crystal & symmetry & functional & computed band gap [eV] \\
\hline
AlB3N4 & R3m & LDA & 0.25 \\